Computed values

formula  space group  method  log moment slope with log volume  hydrostatic bulk modulus [GPa]
Mn<sub>2</sub>Ni<sub>3</sub>Rh<sub>3</sub>  Pmmm, #47  r2SCAN meta-GGA  0.83  195
Ca<sub>5</sub>Ag<sub>2</sub>Sb  I4/mcm, #140  r2SCAN meta-GGA  -0.24  33.9
Fe<sub>2</sub>Co<sub>3</sub>Ge  P-3m1, #164  r2SCAN meta-GGA  0.37  200
LiO<sub>2</sub>  P2<sub>1</sub>/c, #14  r2SCAN meta-GGA  0.07  27.8
CrNi<sub>6</sub>Zn  P4/mmm, #123  r2SCAN meta-GGA  2.24  194
Cr<sub>4</sub>Ge<sub>2</sub>CN  P-3m1, #164  r2SCAN meta-GGA  1.30  155
Co2GaAl  P4/mmm  r2SCAN meta-GGA  4.22  174
La2CuIn3  Pmm2  r2SCAN meta-GGA  -5.18  55.8